We ran PBEsol on ScPt (Pm-3m) (on the lattice of ScRu) (remark: doubtful) and found that its density of states within about 0.2 eV of the Fermi level is 0.569 states/eV per atom.

When monoclinic ordered Ga₁.₅Al₁.₅N₂P (Cm) ((001) plane strained biaxially by -3.6%, remaining dimensions unchanged) is calculated with rev-vdW-DF2, the density of states within about 0.4 eV of the Fermi level is 0.037 states/eV per atom.